Calculated properties

Cd4Te3Se in Pmm2, (100) surface / r2SCAN+rVV10 / E_surf: 0.39 J m⁻²
Sc4MgIn3 in Pmma, #51, (001) slab / DFT (r2SCAN) / E_surf: 1.15 J m⁻²
NiPt3Si4 in P2_1/m, #11, (001) slab, NSP calculation / DFT (r2SCAN) / E_surf: 1.38 J m⁻²
magnesium tantalate in Pbcn, #60, (311) slab / DFT (r2SCAN) / E_surf: 1.23 J m⁻²
Ag3TaSe4 in P-43m, #215, (100) slab / r2SCAN+rVV10 / E_surf: 0.41 J m⁻²
Y3Te2Se2 in C2/m, #12, (201) slab / r2SCAN+rVV10 / E_surf: 0.64 J m⁻²
Sn2TeS in Pm, #6, (11-1) slab / r2SCAN+rVV10 (remark: perhaps lowered by a distortion) / E_surf: 0.29 J m⁻²
Fe6SiB2 in Immm, (110) surface / DFT (r2SCAN) / E_surf: 2.28 J m⁻²
Hf2ZrGaC in Cmcm, #63, (021) slab / DFT (r2SCAN) / E_surf: 2.30 J m⁻²
Pb3SnO8 in Immm, (010) surface / DFT (r2SCAN) / E_surf: 1.00 J m⁻²
CuGaSiSe4 in I-4, #82, (100) slab / DFT (r2SCAN) (remark: may be polar) / E_surf: 0.90 J m⁻²
Ag2GaBSe4 in I-4, #82, (121) slab / r2SCAN+rVV10 / E_surf: 0.55 J m⁻²
MnCr2Se4 in C2/m, (100) surface / DFT (r2SCAN) / E_surf: 0.55 J m⁻²
α-tungsten monoboride in I4_1/amd, #141, (105) slab / DFT (r2SCAN) / E_surf: 2.89 J m⁻²
tetraindium tritelluride in Pnnm, #58, (101) slab / r2SCAN+rVV10 / E_surf: 0.43 J m⁻²
Nb7Mo2 in Immm, #71, (120) slab / DFT (r2SCAN) / E_surf: 2.60 J m⁻²
CdAlSbTe in R3m, (10-14) surface / r2SCAN+rVV10 / E_surf: 0.69 J m⁻²
CdIn2GeAs4 in I-42m, #121, (102) slab / r2SCAN+rVV10 / E_surf: 0.70 J m⁻²
Ba2TeF2 in I4/mmm, #139, (001) slab / r2SCAN+rVV10 / E_surf: 0.74 J m⁻²
Zn2Te3O8 in C2/c, #15, (001) slab / DFT (r2SCAN) / E_surf: 0.38 J m⁻²
LiMnTiO4 in C2/c, #15, (001) slab / DFT (r2SCAN) / E_surf: 0.77 J m⁻²
Y4ZnS2 in Cmcm, #63, (012) slab / DFT (r2SCAN) / E_surf: 1.06 J m⁻²
La4Bi2O in I4/mmm, #139, (001) slab / DFT (r2SCAN) / E_surf: 0.40 J m⁻²
Cs2Te3 in Cmc2_1, #36, (131) slab / r2SCAN+rVV10 / E_surf: 0.29 J m⁻²
cuspidine-type Gd4Ga2O9, (011) slab / DFT (r2SCAN) / E_surf: 1.11 J m⁻²
Ta3Nb in Fm-3m, #225, (210) slab / r2SCAN+rVV10 / E_surf: 2.95 J m⁻²
Ti4V3Mn5 in Amm2, #38, (011) slab / DFT (r2SCAN) / E_surf: 2.25 J m⁻²
Y3NiGa10 in Pmmm, (112) surface, no spin / DFT (r2SCAN) / E_surf: 1.10 J m⁻²
MoBe in Cmcm, #63, (010) slab / DFT (r2SCAN) / E_surf: 3.00 J m⁻²
CaGeSe2 in R-3m, #166, (0001) slab / r2SCAN+rVV10 / E_surf: 0.36 J m⁻²
Ag2CdSiSe3S in Cm, (001) surface / DFT (r2SCAN) (remark: may be polar) / E_surf: 0.96 J m⁻²
Sc2SiSe in I4_1/amd, #141, (001) slab / DFT (r2SCAN) / E_surf: 0.77 J m⁻²